Simulation summary

Nb4N3 (I4/mmm, #139), vacancy-mediated Ir diffusion, on Nb's site, paired with a vacancy of Nb by r²SCAN → iridium Bader net charge in the minimum-energy state -0.52 e, magnetic moment of Ir in the lowest-energy state 0 μB, relaxation volume in the lowest-energy state -5.6 Å^3, closest Ir-N contact in the lowest-energy structure 2.06 angstrom
0.25 ML O(fcc)/Ir(111)-(2×2), surface Ir atom (bonded to 9 Ir, and to Cl of the adsorbate; 1.2 Å below the adsorbate-free surface's top heavy atom; one of 3 alike) beside reacted WOCl4 (split into Cl3OW (on Ir and O) and Cl (on Ir)), coverage 0.98 per nm² by r²SCAN on r²SCAN+rVV10 geometries (remark: other products may be lower) → ground-state Bader charge of Ir 0.14 e, final-state Bader charge of Ir, including the core-hole charge -0.03 e, initial-state ΔBE(Ir 4f7/2) range across like atoms (max − min) 0.22 eV